First-principles data

formula & space group & system & theory & remark & defect–dislocation binding energy at midgap E$_{F}$, q = 0 at the core and q = +2 in the bulk, positive for attraction [eV] & segregation energy to the dislocation for charge state 0, sign chosen so that positive means attraction [eV] & segregation energy to the dislocation for charge state -1, sign chosen so that positive means attraction [eV] \\
\hline
Si & Fd$\bar{3}$m & interstitial germanium atom at a 90° Shockley partial dislocation, Burgers vector 1/6⟨112⟩, line along ⟨110⟩, glide plane (111), core structure: glide set, with the single-period reconstruction, one defect per 15.4 Å of line & r2SCAN & this method missed its lab check; the clean core has a lower form, which was corrected for & 2.12 & 2.18 & 2.47 \\